Simulation summary

Within r²SCAN+rVV10, RbCeTe2 (10-14) (space group R-3m) is found to have a specific surface energy of 0.38 J/m^2. Within DFT (r2SCAN), Ca2Au6Si (211) (space group Fm-3m) is found to have a specific surface energy of 0.75 J/m^2. Ag2CdGeS4 (230) (space group Pmn2_1) was studied in DFT (r2SCAN) (remark: perhaps lowered by a distortion), where its specific surface energy equals 0.30 J/m^2. The (321) surface of A15 Mo3Ge (space group Pm-3n) was studied in DFT (r2SCAN), where its specific surface energy equals 2.66 J/m^2. Within DFT (r2SCAN), ordered Ba0.25Sr0.75ZrSe3 (001) (space group Pm) is found to have a specific surface energy of 0.42 J/m^2. Within r²SCAN+rVV10, ordered TeBr0.5Cl0.5 (10-1) (space group C2/m) is found to have a specific surface energy of 0.16 J/m^2. Within DFT (r2SCAN), Sc5HfC4 (001) (space group C2/m) is found to have a specific surface energy of 1.42 J/m^2. Ta2NbB2 (101) (space group P4/mbm) was studied in DFT (r2SCAN), where its specific surface energy equals 3.53 J/m^2. Nd3Co2B2N3 (001) (space group I4/mmm) (nonmagnetic calculation) was studied in DFT (r2SCAN), where its specific surface energy equals 1.01 J/m^2. Within r²SCAN+rVV10, the (001) surface of Ba2TiO4 (space group P21/c) is found to have a specific surface energy of 0.82 J/m^2. Within r²SCAN+rVV10, the (010) surface of MgBe2Te3 (space group Cc) is found to have a specific surface energy of 0.52 J/m^2. Within r²SCAN+rVV10, SbTeSe3 (10-2) (space group P2_1/m) (remark: perhaps lowered by a distortion) is found to have a specific surface energy of 0.18 J/m^2.